Calculated properties

formula & symmetry & case & method & result \\
\hline
TlInSeCl6 & I-4 & - & G0W0+BSE & binding energy of the lowest direct exciton 0.462 eV; refractive index at 589 nm with excitons 2.275 \\
triclinic MgZnCdGe3As6 & P1 & - & r2SCAN meta-GGA & energy of formation -0.19 eV/atom \\
monoclinic lead silicide PbSi5 & C2/m & under biaxial strain of +1.2% in the (001) plane & PET-OMAD-S (machine-learned potential) & volume 23.1 Å³/atom \\
orthorhombic Al5P3As2 & Imm2 & - & TASK & theoretical smallest direct gap 2.393 eV \\